We ran r²SCAN+SOC on Ti-site Zr in tetragonal NbTiPb2O6 in P4/mmm (1 in 4) and found that its density of states within about 0.4 eV of the Fermi level is 0.354 states/eV per atom. We ran HSE on orthorhombic MoTi2C2N in Imm2 and found that its density of states within about 0.4 eV of the Fermi level is 0.265 states/eV per atom. When fluorite-type CoSi2 in Fm-3m is calculated with WC, the density of states within about 0.4 eV of the Fermi level is 0.373 states/eV per atom. When orthorhombic Ga4Cu2Au3Ag in Amm2 is calculated with BEEF-vdW, the density of states within about 0.4 eV of the Fermi level is 0.298 states/eV per atom. When a neutral Pt vacancy in Pt2Cu3 in P42/m (40-atom cell) is calculated with r²SCAN, the density of states within about 0.4 eV of the Fermi level is 0.583 states/eV per atom. When Yb-site Sr in anti-Th3P4-type Yb4As3 (1 in 16) is calculated with HSE, the density of states within about 0.4 eV of the Fermi level is 0.526 states/eV per atom. We ran vdW-DF2 on a neutral Ir vacancy in rhombohedral Ir3RuO8 in R-3 (24-atom cell) and found that its density of states within about 0.4 eV of the Fermi level is 0.572 states/eV per atom. When Au substituting for Zn (site 1 of 2) in SrAg6Zn6 in C2/m (1 in 12) is calculated with r²SCAN+SOC, the density of states within about 0.4 eV of the Fermi level is 0.322 states/eV per atom. When LaY5As6 in C2/m is calculated with GGA-PBEsol, the density of states within about 0.4 eV of the Fermi level is 0.139 states/eV per atom. When cubic ZnSc3O in Pm-3m is calculated with r²SCAN+D3(BJ), the density of states within about 0.4 eV of the Fermi level is 0.425 states/eV per atom. We ran r²SCAN on Zn-site Al (site 2 of 5) in tetragonal Zn12Ag3Ti in P4/mmm (4.17% Al) and found that its density of states within about 0.4 eV of the Fermi level is 0.301 states/eV per atom. We ran HSE on a neutral Ge-on-Sn antisite in SnGe3 in R-3m (32-atom cell) and found that its density of states within about 0.4 eV of the Fermi level is 0.044 states/eV per atom. We ran HISS on a neutral Zn vacancy in Ir2Zn2B in P4/mbm (40-atom cell) and found that its density of states within about 0.4 eV of the Fermi level is 0.257 states/eV per atom. When Ti-site Ag in MAX-phase GaTi2C (1 in 16) is calculated with HSE, the density of states within about 0.4 eV of the Fermi level is 0.361 states/eV per atom. When orthorhombic Ni2Co3Ru3 in Pmm2 is calculated with GGA-PBEsol, the density of states within about 0.4 eV of the Fermi level is 1.270 states/eV per atom, the spin polarisation near the Fermi level is -10.39 % and the largest spin moment on one atom is 1.456 μB. We ran GGA-PBEsol on a neutral Mo antisite on the Cu site in tetragonal Al2CuMo in P4/mmm (32-atom cell) and found that its density of states within about 0.4 eV of the Fermi level is 0.607 states/eV per atom, its spin polarisation near the Fermi level is 1.17 % and its largest spin moment on one atom is 0.272 μB.